| Formula | Space group | Case | Method | Remark | Result |
|---|---|---|---|---|---|
| the reaction SiClI3* → SiI3* + Cl* on Ni/Si-terminated NiSi(111) | - | - | harmonic transition-state theory on rev-vdW-DF2 | this method missed its lab check on barriers; the path may rise further; a lower path, on which other bonds change too, may exist; only an estimate, as no saddle converged | log10 of the forward rate constant in s⁻¹ at 200 °C 8.8; log10 of the forward rate constant in s⁻¹ at 300 °C 9.5; log10 of the forward rate constant in s⁻¹ at 400 °C 9.9; log10 of the reverse rate coefficient in s⁻¹ per surface site at 300 °C, for unit coverages of the reacting species -6.4; log10 of the reactive sticking probability at 300 °C -1.7 |
| atomic O adsorbed on α-cristobalite SiO2(101) with 4.9 Cl per nm² | - | coverage 0.61 per nm², reacted: OCl (with Cl from the surface, on Si) | rev-vdW-DF2//r2SCAN+rVV10 | not checked against measurements; other products may be lower | reactive adsorption energy relative to the gas-phase molecule (negative = exothermic) -3.06 eV |
| SiSiSi* → Si2* + Si* on Ir(211) | - | - | RPBE//rev-vdW-DF2 | an adsorbate's atoms are at most weakly bonded to each other; the barrier may be too low, as DFT didn't follow the whole path | forward activation barrier from the adsorbed reactant 0.56 eV |
| gas-phase reaction Al(CH3)3 + SiF(OH)(OSiH3)2 → Al(OSiF(OSiH3)2)(CH3)2 + CH4 | - | second reactant: a molecular model of a silanol beside a fluoride; surface modeled: silica | transition-state theory with Eckart tunneling on PW6B95-D3(BJ)//ωB97X-D3(BJ) | not checked against measurements; overstated, as the saddle lies below the reactants | base-10 logarithm of the limiting high-pressure rate constant k∞ in cm³ molecule⁻¹ s⁻¹ at 100 °C -12.5; base-10 logarithm of the limiting high-pressure rate constant k∞ in cm³ molecule⁻¹ s⁻¹ at 200 °C -13.3; base-10 logarithm of the limiting high-pressure rate constant k∞ in cm³ molecule⁻¹ s⁻¹ at 300 °C -13.8; base-10 logarithm of the limiting high-pressure rate constant k∞ in cm³ molecule⁻¹ s⁻¹ at 400 °C -14.1 |
| diamond cubic Si | - | H(i)-Au(Si) pair, net spin 1 μB at charge -1 and 0 μB at charge -2 | HISS | such values missed their lab check | Franck–Condon relaxation energy in charge state -1 after a vertical transition from charge state -2 0.16 eV; Huang–Rhys factor for lattice relaxation after the charge-state change -2 → -1, evaluated in charge state -1 10; effective vibrational quantum ħΩ at charge -1 along the generalized coordinate Q between charge states -1 and -2 16 meV; Franck–Condon relaxation energy in charge state -2 after a vertical transition from charge state -1 0.16 eV; Huang–Rhys factor for lattice relaxation after the charge-state change -1 → -2, evaluated in charge state -2 10; effective vibrational quantum ħΩ at charge -2 along the generalized coordinate Q between charge states -1 and -2 16 meV |
| the reaction Ta(NH)F2* → Ta(HF)NF* on N-terminated ε-TaN(10-11) | - | - | rev-vdW-DF2 | - | r(N···H) of the scissile bond in the transition structure 3.03 Å; fluorine-hydrogen distance in the activated complex (bond being formed) 0.94 Å; magnitude of the TS imaginary frequency with the slab atoms held fixed 175 1/cm; net charge on the adsorbate at the saddle point (Bader partitioning) 0.12 e; zero-point energy correction to the forward activation energy -0.05 eV |
| orthorhombic Hf0.5Zr0.5O2 between TiN(111) electrodes | - | Ti atom (bonded to 3 O at 2.00 to 2.22 Å and 3 N at 2.06 to 2.07 Å; in the electrode's outer plane that the polarization points towards) in a stack | DFT (r2SCAN) | one small model of the interface; the stack's own moments are left out | net atomic charge of Ti from Bader analysis of the ground state 1.84 e |
| gas-phase dissociative electron attachment e⁻ + tBuCOOH → (CH3)2CC(O)OH + CH3⁻ | - | parent molecule: pivalic acid | ωB97M-V//ωB97X-D3(BJ) | not checked against measurements | thermodynamic threshold energy at 0 K 3.25 eV |
| adlayer of SiCl on the Si termination of CoSi2(111) | - | 1.12 nm² cell | r2SCAN+rVV10//rev-vdW-DF2 | not checked against measurements; lies above a mixture of thinner and denser layers in rev-vdW-DF2 | mean energy of formation per adspecies at a surface density of 3.6 nm⁻², relative to SiH4(g), HCl(g) and H2(g) -1.69 eV; mean energy of formation per adspecies at a surface density of 9.0 nm⁻², relative to SiH4(g), HCl(g) and H2(g) -1.45 eV |
| gaseous MgH(OH)⁺ | - | doublet, rearranged, cation of: hydrido(hydroxo)magnesium | ωB97X-D3(BJ) | - | shortest Mg–H distance 2.744 Å; Mg-O internuclear distance 2.055 Å |
| gas-phase reaction CuCl(PEt3) → CuCl + PEt3 | - | - | ωB97M(2)//PBE0-D3(BJ) | this method missed its lab check | bond strength as the dissociation enthalpy at T = 298 K 250.7 kJ/mol |
| Cu2O(100) with 5.6 bridging OH per nm² (a model of copper's native oxide), carrying the product of Ru(EtCp)2 → C14H17Ru* + H* (by C-H scission, and then H2O leaves to the gas, taking the surface's OH with it) | - | reaction Ru(EtCp)(C7H8)* + H2 → RuH(C7H8)* + EtCpH, 1.43 nm² cell, gas at 10 Pa | transition-state theory on rev-vdW-DF2//r2SCAN+rVV10 | not checked against measurements; the precursor's own reaction is doubtful; the reference surface relaxed to a lower form; the surface rearranged as it relaxed | log10 of the site-normalised net rate (s⁻¹) at 150 °C, parallel reactions not considered -20.7; log10 of the site-normalised net rate (s⁻¹) at 250 °C, parallel reactions not considered -15.2; log10 of the site-normalised net rate (s⁻¹) at 350 °C, parallel reactions not considered -11.6; log10 of the site-normalised net rate (s⁻¹) at 450 °C, parallel reactions not considered -9.3 |
| a-InGaZnO (In:Ga:Zn = 2:1:1) | - | In atom (bonded to 6 O at 2.08 to 2.41 Å), defect-free, quenched sample 2 | DFT (r2SCAN) | such values missed their lab check, which had only other elements; a learned potential made the glass | ¹¹⁵In nuclear quadrupole coupling constant (C_Q) -246 MHz; asymmetry parameter of the nuclear quadrupole interaction 0.74 |
| C | Fd-3m | under a constant hydrostatic pressure of 4 GPa, in tension along [111], other stresses relaxed, stress and strain counted from the hydrostatic state | DFT (r2SCAN) | - | lateral strain ε_lat parallel to [1-10] at 1% axial extension 0.0 %; lateral strain ε_lat parallel to [1-10] at 2.5% axial extension -0.1 %; lateral strain ε_lat parallel to [1-10] at 5% axial extension -0.2 %; lateral strain ε_lat parallel to [1-10] at 7.5% axial extension -0.3 %; lateral strain ε_lat parallel to [1-10] at 10% axial extension -0.4 %; lateral strain ε_lat parallel to [1-10] at 12.5% axial extension -0.5 % |
| fluorinated (-111)-oriented slab of monoclinic HfO2 with 18.3 × 10¹⁴ fluorine atoms per cm² | - | reaction Hf(acac)* + F* + Hacac(g) → Hf(acac)2* + HF(g) at a top Hf atom (originally bonded to already come out onto the surface, 6.3 Å from its site, and has 6 F), in a rebuilt form of the surface, 1.31 nm² cell | r2SCAN+rVV10 | not checked against measurements; the surface has many rebuilt forms, and lower ones may exist; the surface is metastable, as it has a lower form | reaction energy of the ligand's uptake -0.77 eV |
| Cl-covered W(110) at a coverage of 7.1 Cl atoms/nm², starting from the clean surface | - | 0.85 nm² cell | r2SCAN+rVV10 | - | broken backbonds per supercell 0.0 |
| Al(hfac)(CH3) adsorbed on Al-terminated θ-CuAl2(001) | - | hfac: hexafluoroacetylacetonate | rev-vdW-DF2 | this method missed its lab check | formation energy E_f with respect to solid aluminum and gaseous CH4, H2O, HF and H2 6.22 eV |
| gas-phase reaction AlHI2 → AlHI + I | - | - | a collision-limit estimate on CCSD(T)//PBE0-D3(BJ) | not checked against measurements | log10 of an upper bound on the high-pressure rate constant in s⁻¹ at 200 °C -20.7; log10 of an upper bound on the high-pressure rate constant in s⁻¹ at 300 °C -14.2; log10 of an upper bound on the high-pressure rate constant in s⁻¹ at 400 °C -9.6 |
| clean α-Al2O3(0001) surface | - | surface Al atom (bonded to 3 O, and to F of the adsorbate; 0.6 Å above the adsorbate-free surface's top heavy atom) beside intact adsorbed WF6, coverage 0.73 per nm² | HSE06 ΔSCF on r2SCAN+rVV10 geometries | its lab check passed, but had no case like this; partly dissociated, with a bond stretched by over 18%; its calibration, in a metal, may not carry over; at best metastable, as a reacted form is lower; a bond of the surface opens | BE(Al 2p3/2) relative to E_vac of the surface prior to adsorption (single-line experimental calibration) 79.43 eV |
| gaseous WO(CH3N(CH3)NH)Cl3 | - | - | ωB97X-D3(BJ) | - | dipole moment 8.22 D |
| CH2CCH2 adsorbed on Si-terminated NiSi2(111) | - | - | rev-vdW-DF2 | - | nearest-neighbour C_ads–Si_surf distance 1.92 Å; nearest-neighbour C_ads–Ni_surf distance 2.10 Å; intramolecular C–H bond length of the adsorbed species 1.10 Å; adsorbate C–C bond length 1.51 Å |
| Pd solute atom at a CSL interface of Cu(111) and Ru(0001) | - | most stable site, one solute atom per 0.72 nm², matched at 13:12 surface cells, rotated by 16.1°, Ru strained by -2.7% and -2.7% | DFT (r2SCAN) | an idealized interface, with no sites tried inside the Ru | distance from the Pd solute to the nearest Cu atom 2.54 Å; atoms-in-molecules (AIM) charge of the Pd solute atom -0.41 e; V_Voronoi of the Pd solute 12.1 Å³ |
| gaseous SbPhCl2 | - | name: dichloro(phenyl)antimony | ωB97M-V//ωB97X-D3(BJ) | - | Sb 5p character of the added electron's orbital in the geometry-optimised anion 77 %; Cl 3p character of the added electron's orbital in the geometry-optimised anion 11 %; C 2p character of the added electron's orbital in the geometry-optimised anion 10 %; RMS radius of the excess-electron orbital in the relaxed anion 2.2 Å |
| As-doped 3C-SiC (F-43m, 4.5×10²⁰ cm⁻³, 0.926% of Si sites substituted) | - | periodic array of neutral dopants, at the undoped r2SCAN lattice, no spin-orbit coupling | TASK on r2SCAN geometries | the same calculation in HSE06 missed its lab check | calculated shift in bandgap energy from the undoped to the doped crystal (host-like band edges) -0.017 eV |